At the HISS level, GaAgMg2Se4 in No. 121 (shear strain of +1.12% between the [100] and [001] directions) shows a calculated VBM–CBM gap of 2.93 eV.
According to DD-r2SCANH, Zn3S2Se in No. 160 has a calculated VBM–CBM gap of 3.10 eV.
At the r2SCAN+D3(BJ)-ATM level, ZnCd3S2Se2 in No. 160 shows a calculated VBM–CBM gap of 1.27 eV.
At the HSE06 level, InAuMg in No. 216 (lattice parameters set to MgPtIn values) shows a calculated VBM–CBM gap of 0.00 eV.
At the SCAN0 level, Al5B2P2Sb5 in No. 160 shows a calculated VBM–CBM gap of 0.49 eV.
At the SG4 level, In2GeTe in No. 122 ((001) in-plane biaxial strain of -1.6%) shows a calculated VBM–CBM gap of 0.00 eV.
According to GW (G0W0@HSE06), Zr2SiGeO8 in I-4m2 (+1% biaxial strain in the (110) plane) has a calculated VBM–CBM gap of 7.18 eV.
At the HISS level, Ga4Sb3P in P-43m (-4.5% uniaxial strain along [111]) (remark: doubtful) shows a calculated VBM–CBM gap of 0.67 eV.
At the PBEsol level, PbSnZnBeSb4 in No. 82 shows a calculated VBM–CBM gap of 0.00 eV.
At the LDA level, SnAl2S in No. 122 shows a calculated VBM–CBM gap of 0.87 eV.
According to HSE06+D3(BJ), HfZrS3Te in P3m1 (+1.5% biaxial strain in the (0001) plane) has a calculated VBM–CBM gap of 0.00 eV.
According to PBEsol, aluminium niobate in No. 216 (at 4 GPa) has a calculated VBM–CBM gap of 5.10 eV.